According to r2SCAN, B2 BeNi has a density of states within about 0.2 eV of the Fermi level of 0.446 states/eV per atom and a mean Fermi velocity of 4.360 10⁵ m/s.
At the PBEsol level, CuAlNF [P3m1] shows a formation energy of -1.31 eV per atom.
According to MACE-MPA-0 (machine-learned potential), BaPbSn₂O₆ [P4/mmm] (+0.8% uniaxial strain along [110]) has an energy relative to the unstrained cell of 0.568 meV/atom and a uniaxial stress, positive in tension of 1.583 GPa.
At the PBEsol level, RuFe2Pd [P4/mmm] (-1.6% uniaxial strain along [100]) (remark: doubtful) shows a density of states within about 0.4 eV of the Fermi level of 1.268 states/eV per atom, a largest spin moment on one atom of 2.819 μB, an energy relative to the unstrained cell of 0.932 meV/atom and a uniaxial stress, positive in tension of -1.317 GPa.
According to rev-vdW-DF2, GeSb2Te4 [R3m] has a formation energy of -0.12 eV per atom. Experimentally, GeSb2Te4 (layered tetradymite-like, R-3m) has a formation enthalpy of -79.14 kJ/mol (298 K, silver-saturated, extrapolated from 455-505 K, EMF of galvanic cells).
According to PET-OMAD-S (machine-learned potential), HfTiMoN3 [P3m1] has a formation energy of -1.37 eV per atom.
At the PBE0@PBE level, MgAl₂O₄ [Imma] (+2.4% biaxial strain in the (010) plane) shows a computed smallest direct gap of 6.742 eV.
According to PBE, AlP [P6̄m2] has a density of states within about 0.2 eV of the Fermi level of 0.310 states/eV per atom, a mean Fermi velocity of 11.27 10⁵ m/s and an energy relative to the wurtzite structure of 484.0 meV/atom.
At the LDA level, Ge₂SbGaTe₅ [P3m1] shows a density of states within about 0.2 eV of the Fermi level of 0.287 states/eV per atom.
At the PBE level, TaNbV [Imma] (-1.5% biaxial strain in the (001) plane) shows a longest distance from V to its first shell of neighbours of 2.616 Å and a strain normal to the (001) plane of 1.669 %.
At the r2SCAN level, a two-dimensional crystal of WSSe (-1% biaxial strain in its plane) shows a computed band gap of 1.94 eV.
According to PBE+D3(BJ), PbHgI₄ [P3m1] has a computed band gap of 1.24 eV.
At the PBEsol level, GaAl₂As₃ [Imm2] (+1% biaxial strain in the (001) plane) shows a volume of 23.2 Å³ per atom.
At the r2SCAN level, NbWC₂ [Pmmm] (at 3 GPa) shows a density of 10.51 g/cm³, a mean distance to the nearest neighbour of 2.138 Å and a mean distance from the C site to its 12 nearest neighbours of 2.717 Å.
At the PBEsol level, ZrGeSi₂O₈ [C2/m] (+2.4% biaxial strain in the (001) plane) shows a hole mass (harmonic mean over directions) of 1.566 m_e, an energy relative to the unstrained cell of 13.11 meV/atom and a mean in-plane stress, positive in tension of 9.295 GPa.
At the PBE+D3(BJ) level, InSbNP [P3m1] (+2% biaxial strain in the (0001) plane) shows an energy relative to the unstrained cell of 10.63 meV/atom and a mean in-plane stress, positive in tension of 3.679 GPa.